Calculated properties

1. Pt4S3Se5 (space group P3m1), +1% biaxial strain in the (0001) plane: r2SCAN density of states within about 0.4 eV of the Fermi energy 0.186 states/eV per atom
2. hexagonal HfB$_2$, -3% [11$\bar{2}$0] uniaxial strain: PBEsol lowest zone-center optical phonon frequency (negative if imaginary) 444.2 cm⁻¹